DFT-r2SCAN run on CuSbF6 (R-3, no. 148), neutral Sb-on-Cu antisite defect (Sb_Cu), 32-atom simulation cell finished: average outward relaxation of the first-neighbor shell around the defect = -0.138 Å, maximum atomic displacement in the host lattice = 0.355 Å
DFT-r2SCAN run on Ba2CuGeSi2 (Fmmm, no. 69), neutral Ba monovacancy (V_Ba) (next to 2 Cu, 2 Ge and 8 Si), 24-atom simulation cell finished: average outward relaxation of the first-neighbor shell around the defect = 0.032 Å, maximum atomic displacement in the host lattice = 0.124 Å
DFT-HSE06 run on HfCrN (P4/nmm, no. 129), (100) surface, film thickness 4.6 Å (remark: doubtful) finished: magnetization M = 0.6 μ_B/atom
HSE03 run on Pt5Ag6, thin (100)-oriented layer, roughly 9 Å in thickness, a {211} face of the cubic parent, outermost platinum substituted with nickel (remark: doubtful) finished: WF = 4.4 eV